Computed values

KLi4NbO5 in P-1
functional: HSE
optical dielectric constant: 3.13
RI: 1.77
optical anisotropy Δn: 0.066
reflectivity below the band gap: 0.077
clamped-ion polarisability: 11.8 Å³ per formula unit

delafossite CuRhO2 in R-3m
functional: r2SCAN + spin-orbit coupling
remark: The undoped crystal's own electrons and holes change the coefficient by 10 μV/K or more up to 10¹⁹ per cm³ at 900 K, and the second set's often at heavier doping and lower temperature too. Those values, of which some even have their sign reversed, hang on the gap, and on giving electrons and holes the same relaxation time. r2SCAN usually makes a gap too narrow. HSE06 gives these bands a gap of 2.26 eV
intrinsic electron or hole concentration at 600 K: 3.5e+16 per cm³
intrinsic electron or hole concentration at 900 K: 1.5e+18 per cm³

monoclinic Ca2YbRuO6 in #14, for T = 600 K
functional: r²SCAN
a-axis lattice thermal conductivity: 2.1 W m⁻¹ K⁻¹
LTC along the b-axis: 2.0 W m⁻¹ K⁻¹
lattice thermal conductivity along the c axis: 2.1 W m⁻¹ K⁻¹

orthorhombic NaCdPO4 in #62, for T = 600 K
functional: r²SCAN
κ_L along a in a single 100 nm grain: 1.2 W m⁻¹ K⁻¹
intragrain lattice thermal conductivity along b for a grain size of 100 nm: 1.6 W m⁻¹ K⁻¹
κ_L along c in a single 100 nm grain: 1.4 W m⁻¹ K⁻¹

tetragonal KAuSe2 in #127
functional: r2SCAN+rVV10
average phonon frequency of the K atoms: 108 cm⁻¹
average phonon frequency of the Au atoms: 111 cm⁻¹
average phonon frequency of the Se atoms: 145 cm⁻¹

rhombohedral Li3SrMnN3 in #148
functional: r2SCAN and HSE06
static relative permittivity: 13.0

L10 PdHg
functional: r²SCAN
remark: without LO-TO splitting
top zone-centre optical mode: 154 cm⁻¹

orthorhombic Ti2Sn3O10 in #35
functional: r²SCAN
remark: signs depend on the cell's orientation
electro-optical coefficient r42: 4.89 pm/V
electro-optical coefficient r51: -1.04 pm/V
electro-optical coefficient r23: -0.98 pm/V
electro-optical coefficient r13: 0.34 pm/V
electro-optical coefficient r33: -0.30 pm/V